Computed values

Formula  Space group  Method  Result
Cs2Pt  P63/mmc  r2SCAN+rVV10  V/N 36.2 Å³ per atom
CaLaN3 (210)  P4/nmm  DFT-r2SCAN  specific surface energy 0.70 J/m^2
Ta2IrC2  I4/mmm  DFT-PBEsol  K0 321 GPa
CdZrO3  Pnma  DFT-HSE06  calculated band gap 4.16 eV